CoPtCuAl5, (110) thin film, about 8 Å thick
functional: LDA
work function Φ: 4.84 eV

SrMgAg5, (100) film, about 7 Å thick, with Au for the outermost Ag
functional: PBEsol
work function Φ: 4.25 eV

Cu4Al3 (R3m), (11-20) surface, 6.8 Å film
functional: HSE06
work function Φ: 4.30 eV

potassium hexafluoroiridate(V) (R-3m), (11-20) facet, 15.2 Å film
functional: LDA
work function Φ: 7.10 eV

Zr2VN2 (110) (C2/m), 4.1 Å film
functional: BEEF-vdW
work function Φ: 3.18 eV

CaY3, (0001) thin film, about 11 Å thick ({0001} on the underlying hexagonal axes), with La for the outermost Ca
functional: SG4
work function Φ: 3.30 eV

tungsten dinitride (11-20) (P6422), 9.7 Å film
functional: r2SCAN
work function Φ: 5.32 eV

Pt7Ni2 (P-31m), (11-20) surface, 4.7 Å film
functional: HSE06
remark: doubtful
work function Φ: 5.48 eV

HfTi5Ga6 (Immm), (001) surface, 17.9 Å film
functional: HSE06
work function Φ: 4.08 eV

RuWO5 (100) (Pmma), 9.6 Å film
functional: HSE06
remark: doubtful: the k-mesh, or the interpolation on it, may be too coarse
work function Φ: 4.51 eV

HfTi2Si2 (100) (P4/mbm), 3.4 Å film
functional: HSE06
work function Φ: 4.00 eV

PdGeBi (100) (C2/m), 8.8 Å film
functional: HISS
work function Φ: 4.45 eV

MoPt5 (10-10) (P-62m), 4.1 Å film
functional: r2SCAN
work function Φ: 5.47 eV

Hf2ZrTiN2 (010) (Amm2), 15.0 Å film
functional: r²SCAN+SOC
work function Φ: 3.65 eV

Ti2CSb (11-20) (R-3m), 9.6 Å film
functional: PBEsol
work function Φ: 4.00 eV

BaNi2Ge (10-10) (P63/mmc), 7.1 Å film
functional: r2SCAN
work function Φ: 2.80 eV

Ti4AuAsN2 (11-20) (P-6m2), 6.1 Å film
functional: r2SCAN
work function Φ: 3.61 eV

Pt2CuZn (11-20) (R-3m), 5.5 Å film
functional: r²SCAN+SOC
work function Φ: 4.76 eV

Sc5HfN4, (100) thin film, about 13 Å thick (on the ordered crystal's own axes)
functional: LDA
work function Φ: 2.31 eV

MoSi2-type OsAl2 (110), 8.9 Å film
functional: LAK
work function Φ: 4.52 eV

ScZr4N5, (110) thin film, about 10 Å thick ({210} on the underlying cubic axes), with O for the outermost N
functional: PBEsol
work function Φ: 2.63 eV

Mg3RhCu2 (10-10) (P-3m1), 7.6 Å film
functional: r2SCAN
work function Φ: 3.81 eV

MgSc2Br6 (C2/m), 2D sheet, 3 layers
functional: HSE06+D3(BJ)
work function Φ: 3.55 eV

BeCu (110) (Pm-3m), 9.4 Å film
functional: HSE06
work function Φ: 5.06 eV

YScAs (100) (P4/nmm), 10.2 Å film
functional: r2SCAN
work function Φ: 3.42 eV

Pt2Al3, (11-20) thin film, about 8 Å thick, with Ge for the outermost Al
functional: PBEsol
work function Φ: 4.74 eV

hafnium indium carbide (11-20) (R3m), 6.6 Å film
functional: vdW-DF
work function Φ: 3.13 eV

PdCrO4 (110) (I41md), 8.9 Å film
functional: MGGAC
work function Φ: 6.90 eV

Y5Zn (101) (P4/mmm), 10.2 Å film
functional: PBEsol
work function Φ: 3.06 eV

MoPt3Pd3 (P63/m), (0001) surface, 11.2 Å film
functional: optB88-vdW
work function Φ: 5.39 eV

MoCo2Al (P4/mmm), (110) surface, 9.5 Å film
functional: MS1
work function Φ: 4.58 eV

Ti4VPd3 (P4/mmm), (110) surface, 8.1 Å film
functional: r2SCAN
work function Φ: 4.20 eV